Computed values

We ran r2SCAN meta-GGA on interstitially incorporated Sn in amorphous W$_{4}$N (relaxed from the largest voids, mean over sites) (remark: a learned potential made the glass) and found that its QTAIM charge of Sn at the saddle point of the hop with the smallest migration barrier is -0.04 e, its Bader volume of Sn at the saddle point of the lowest-barrier hop is 17.7 Å3, its Sn magnetic moment at the saddle point of the easiest hop is 0.0 μ_B and its minimum Sn–neighbour separation at the saddle point of the most facile hop is 2.53 Å. When the complex formed by Al on the Hf site and the O vacancy (Al$_{Hf}$–V$_{O}$) in polar orthorhombic hafnium oxide [Pca2$_{1}$, no. 29] (in its lowest form at each charge) is calculated with HSE06 hybrid DFT (remark: not checked against measurements), the (0/-) thermodynamic transition level above the valence band edge is 4.42 eV, the pressure derivative of the (0/-1) level position above the valence-band maximum is 6 meV/GPa and the rate of change with pressure of E$_{C}$ − E$_{T}$ for the (0/-1) level is 3 meV/GPa. When breakdown of CH$_{2}$CH already adsorbed on Al/Ni-terminated NiAl(110) into CH$_{2}$* and CH* is calculated with harmonic transition-state theory on RPBE//rev-vdW-DF2, the log10 of the rate constant of the forward reaction in s⁻¹ at 200 °C is 1.4, the log10 of the rate constant of the forward reaction in s⁻¹ at 300 °C is 3.4, the log10 of the rate constant of the forward reaction in s⁻¹ at 400 °C is 4.9 and the log10 of the reverse rate constant in s⁻¹ at 300 °C, per site at unit coverages is 7.6. When Ni on Ga's site in beta-Ga2O3 [C2/m] (charge 0, spin 1/2, on the Ga site with 6 O at a mean 2.00 Å, about C1 symmetry, nucleus: Ni with 6 O at 1.89 to 2.12 Å, part of the defect and with the most spin) is calculated with PBEsol on HSE06 geometries, the Voronoi atomic spin population ρ is 0.733 electrons. When oxygen vacancy with 2 incorporated fluorine atoms near the interface of amorphous Al$_{2}$O$_{3}$ on amorphous InGaZnO$_{4}$ (0.4 Å into the amorphous Al2O3 from interface 2) is calculated with HISS (remark: one site in one model; includes a wider rearrangement of the stack; not checked against measurements), the binding energy of 2 F relative to free atoms (positive = bound), in charge state 0 before and after is 10.96 eV. We ran rev-vdW-DF2//r2SCAN+rVV10 on the reaction H(surface) + HF(g) → F(surface) + H2(g) on mixed H/F-terminated Si(100)-(2×1), made from the one-H-per-dimer-atom surface by replacing 6.8 H per nm² with F (1.18 nm² cell) (remark: r2SCAN+rVV10 missed its lab check on metals) and found that its cumulative average reaction energy up to this coverage, starting from zero is -0.94 eV and its ΔE$_{r}$ averaged over the coverage interval starting at 5.1 nm⁻² and ending at this coverage is -0.89 eV. When NiB [Cmcm] is calculated with r2SCAN meta-GGA (remark: not checked against measurements), the λ$_{ep}$ is 0.228, the λ$_{tr}$ along the a axis is 0.242, the b-axis transport EPC constant is 0.274, the transport EPC constant λ$_{tr}$ (c axis) is 0.291 and the logarithmic average phonon frequency ω$_{log}$ is 32.5 meV. When SiHCl on Si-terminated tetragonal MoSi$_{2}$(112) is calculated with optB88-vdW//rev-vdW-DF2 (remark: the same calculation in rev-vdW-DF2 missed its lab check), the reaction energy to form it from the gases SiH$_{4}$, HCl and H$_{2}$ is -1.46 eV.